{"formula": "gaseous PdOF⁺", "case": "triplet, cation of: fluorooxopalladium", "xc": "ωB97M-V//ωB97X-D3(BJ)", "remark": "the singlet is spin-contaminated, so the true gap is probably about twice this", "singlet–triplet electronic energy gap (E_S − E_T) [eV]": 0.55}
{"formula": "the gas-phase dissociation CH2CHO⁻ → CH2=C=O⁻ + H", "case": "parent molecule: vinoxy radical", "xc": "ωB97M-V//ωB97X-D3(BJ)", "remark": "not checked against measurements", "dissociation energy at 0 K [eV]": 3.61}